Simulation summary

| Formula | Space group | Method | Calculated electronic band gap [eV] |
|---|---|---|---|
| Nb1 Rh4 Ti1 | F-43m | PBEsol | 0.0 |